First-principles data

* BiIn2Se4 (Imma): r²SCAN+rVV10 single-crystal elastic constant C44 11.9 GPa, single-crystal elastic constant C55 7.8 GPa, single-crystal elastic constant C66 7.0 GPa